Q: What does binary-encounter-Bethe (BEB) theory on G0W0 levels//ωB97X-D3(BJ) give for gaseous Ga(MeCp) (name: (methylcyclopentadienyl)gallium) (remark: this method missed its lab check)?
A: The peak electron-impact total ionization cross section (TICS) is 18.4 Å².

Task: estimate the PBEsol on HSE06 geometries result for Co on Zr's site in monoclinic ZrO2 (P21/c) (charge -2, spin 3/2, about C1 symmetry, nucleus: O with 2 Zr at 1.99 to 2.07 Å and 1 Co at 2.10 Å, 2.1 Å from the atom with the most spin).
Answer: ¹⁷O Fermi contact term -14.2 MHz, uniaxial hyperfine constant b of the oxygen-17 nucleus (A∥ = a + 2b) -2.94 MHz, ¹⁷O CQ -1.72 MHz and spin density integrated over the atom's Voronoi cell 0.047 electrons

Task: estimate the PBEsol on HSE06 geometries result for the selenium-gold pair (Se_Si–Au_Si) in diamond cubic elemental silicon (charge +2, spin 1/2, about Cs symmetry, nucleus: Se with 3 Si at 2.43 Å and 1 Au at 2.71 Å, part of the defect, 4.18 Å from the atom with the most spin).
Answer: spin density integrated over the atom's Voronoi cell 0.010 electrons

Task: estimate the binary-encounter-Bethe (BEB) theory on G0W0 levels//ωB97X-D3(BJ) result for gaseous GeCl3(NSi2H6) (name: trichloro(disilylamino)germane) (remark: not checked against measurements).
Answer: 100 eV total electron ionisation (EI) cross-section 22.0 Å², 200 eV total electron ionisation (EI) cross-section 16.8 Å², 500 eV total electron ionisation (EI) cross-section 9.51 Å² and 1000 eV total electron ionisation (EI) cross-section 5.67 Å²

Task: estimate the transition-state theory on RPBE with r2SCAN+rVV10's prefactor result for a single Ag adatom at a type-A step edge (square microfacet) of Au(111) (remark: the same calculation in r2SCAN+rVV10 missed its lab check on barriers).
Answer: per-path rate constant for adatom hopping on the terrace at 25 °C 4.1e+10 s⁻¹

Q: What does r2SCAN with half a core hole give for an O atom (neighbours In at 2.08 Å (which has 5 O), In at 2.08 Å (6 O), Zn at 2.15 Å (5 O), In at 2.50 Å (5 O); 3.76 Å from the defect) at an O vacancy (charge 0; the missing O was bonded to 3 In and 1 Ga; nearest metals In at 1.7 Å, In at 2.3 Å, Ga at 2.5 Å, Ga at 2.8 Å and In at 2.8 Å) in amorphous multicomponent oxide with In, Ga and Zn cations in a mole ratio of 2:3:1 (1 eV broadening, energy scale calibrated to ZnO's measured peak) (remark: such values missed their lab check; a learned potential made the glass)?
A: The rising-edge energy at 0.25 Mb in the O K-edge absorption spectrum is 530.48 eV, the E_centroid (O K-edge XAS, 528–548 eV) is 538.19 eV, the O K-edge XAS peak position (1st of 3 peaks) is 533.6 eV, the O K-edge NEXAFS peak energy (2nd peak out of 3) is 538.8 eV and the position of the 3rd of 3 oxygen K-edge X-ray absorption peaks is 545.5 eV.

Q: What does r2SCAN+rVV10 give for a rearranged form of bare β-Si3N4(0001), after adsorbing 9.3 HF per nm² (1.50 nm² cell) (remark: a rebuilt layer, which a real surface needn't reach; from a provisional projection)?
A: The pre-modification ⟨ICOHP(Si–N)⟩ over unbroken backbonds of outward-displaced surface Si coordinated by 3 added F is -9.89 eV and the ICOHP_avg of retained Si–N back bonds following the modification step (lifted surface Si coordinated by 3 introduced F) is -6.18 eV.

Q: What does HSE06 give for cadmium at the magnesium position (Cd_Mg) in B1 magnesium monoxide (charge +1, spin 1/2, about D2h symmetry, nucleus: Mg with 6 O at 2.06 to 2.15 Å, 2.15 Å from the atom with the most spin, mean of 4 alike)?
A: The ²⁵Mg nuclear quadrupole coupling constant is 1.56 MHz, the nuclear quadrupole coupling asymmetry η is 0.76, the spin density integrated over the atom's Voronoi cell is -0.004 electrons and the integrated p spin density inside the atomic PAW sphere is -0.001 electrons.

Task: estimate the PBEsol ΔSCF on r2SCAN geometries result for the tungsten-carbon pair (W_Mo–C_S) in 2H-moly disulfide (No. 194) (2H polytype, at the measured lattice, charge 0, atom: W with 1 C at 2.02 Å and 5 S at 2.40 to 2.44 Å, part of the defect) (remark: such values missed their lab check, which had only other elements).
Answer: W 4f core-level shift with respect to W_Mo in the 0 charge state -0.18 eV

Q: What does HISS give for a regular Si–O bond near the a-HfO2/a-SiO2 interface (model 2) (0.7 Å into the amorphous SiO2 from interface 1, total charge 0, reaction: Si-O + H2 → Si-H + H-O) (remark: one path at one site in one model; not checked against measurements)?
A: The Ea (forward) is 2.79 eV, the reverse energy barrier is 0.74 eV and the total-energy change from initial to final state is 2.05 eV.

Task: estimate the PBEsol result for Pca2₁ HfO2 with Ca on 3.12% and Mo on 3.12% of the cation sites (stress-free, one quasi-random Hf30CaMoO64 cell) (remark: not checked against measurements).
Answer: bulk modulus K (VRH) 204 GPa and Hill-averaged shear modulus 107 GPa

Q: What does LAK on r2SCAN geometries give for an O atom (bonded to 4 In; 3.30 Å from the defect) at an O vacancy (charge +2; the missing O was bonded to 4 In; nearest metals In at 2.1 Å, In at 2.4 Å, In at 2.6 Å, In at 3.1 Å and In at 3.1 Å) in amorphous oxide of In and Zn in the atomic ratio 5:1 (remark: such values missed their lab check; a learned potential made the glass)?
A: The ¹⁷O quadrupolar coupling constant C_Q is -2.29 MHz.